crystal & symmetry & case & theory & result & measured \\
\hline
diamond cubic Si & Fd-3m & Bi on Si's site next to interstitial C & DFT (r2SCAN) & E$_{b}$ (positive if bound) for $\mathrm{Bi_{Si}}^{+}$ + $\mathrm{C_{i}}^{0}$ -> ($\mathrm{Bi_{Si}}$–$\mathrm{C_{i}}$)$^{+}$ 0.45 eV & - \\
cubic Mo & Im$\bar{3}$m & (100)-oriented surface, terminated by half a layer of Mo over Mo & DFT (r2SCAN) & work function 3.06 eV & work function 4.3 eV (bcc, (100) face, field emission) \\
chalcopyrite LiAlTe$_{2}$ & - & tellurium monovacancy & r2SCAN+rVV10 with HSE06 band edges & free-to-bound emission linewidth at 300 K (electron capture in charge state +2) 0.45 eV & - \\
cubic Zr$_{3}$Au$_{2}$Al & Fd$\bar{3}$m & (111)-oriented surface, terminated by Au over 3 Zr & DFT (r2SCAN) & work function 4.22 eV & - \\